Calculated properties

| compound | space group | case | theory | remark | result |
|---|---|---|---|---|---|
| ordered GaP$_{0.125}$As$_{0.5}$Sb$_{0.375}$ | Cm, No. 8 | neutral antisite phosphorus on the antimony sublattice (site 1 of 3), 32-atom cell | CAM-B3LYP+SOC | - | calculated max. energy gap near E$_{F}$ 2.869 eV; calculated highest occupied to lowest unoccupied eigenvalue gap 2.869 eV |
| TiPdSi(110) | Pnma, No. 62 | 9.7 Å film | DFT (r2SCAN) | - | ⟨d$_{NN}$⟩ 2.447 Å; height difference between the highest and lowest nuclei in the film 8.905 Å; minimum interatomic distance 2.331 Å |
| Nb$_{3}$Mo$_{13}$ | Pm$\bar{3}$m, No. 221 | - | MACE-MPA-0 (machine-learned potential) | - | volume 16.1 Å³/atom |
| YZrN$_{2}$ | R$\bar{3}$m, No. 166 | - | DFT (r2SCAN) | - | density of states within about 0.4 eV of the Fermi energy 0.218 states/eV per atom |
| Cs$_{2}$MoOBr$_{5}$(100) | I4mm, No. 107 | 15.0 Å film | DFT-LDA | doubtful: it includes the strain energy of another functional's geometry | γ$_{surf}$ 0.13 J m⁻² |
| ordered Cs$_{0.5}$Rb$_{0.5}$LaO$_{2}$ | P$\bar{6}$m2, No. 187 | neutral missing oxygen atom (site 1 of 2), 32-atom cell | hybrid DFT (HSE06) | - | calculated max. energy gap near E$_{F}$ 3.447 eV; calculated highest occupied to lowest unoccupied eigenvalue gap 0.418 eV; net spin magnetisation per cell 0.000 μB; largest atomic spin magnetic moment 0.000 μB |
| zinc-blende HgSe | F$\bar{4}$3m, No. 216 | - | hybrid DFT (HSE06) | - | calculated highest occupied to lowest unoccupied eigenvalue gap 0.180 eV |
| Zr2V3Ru | P63/mmc | - | DFT (r2SCAN) | - | density of states within about 0.4 eV of the Fermi energy 0.958 states/eV per atom |
| Hf$_{2}$Pt$_{9}$Ga | P4/mmm, No. 123 | neutral antisite platinum on the hafnium sublattice, 24-atom cell | DFT (PBEsol) | - | density of states within about 0.4 eV of the Fermi energy 0.727 states/eV per atom |
| ordered Cd$_{0.625}$Hg$_{0.375}$Se$_{0.75}$Te$_{0.25}$ | P1, No. 1 | neutral missing selenium atom (site 3 of 6), 32-atom cell | hybrid DFT (HSE06) | - | calculated max. energy gap near E$_{F}$ 1.240 eV; calculated highest occupied to lowest unoccupied eigenvalue gap 1.240 eV |
| W$_{5}$AlN$_{6}$ | P3m1, No. 156 | - | GAM | - | density of states within about 0.4 eV of the Fermi energy 0.575 states/eV per atom |
| pyrite-type PtO$_{2}$(001) | - | 12.3 Å film | DFT (r2SCAN) | - | ionization potential 6.64 eV |